Simulation summary

MS2 predicts that Hf2N2O in P-1 (remark: doubtful: it includes the strain energy of another functional's geometry) has an energy per atom referenced to the P2/c atomic arrangement of 8.862 meV atom⁻¹.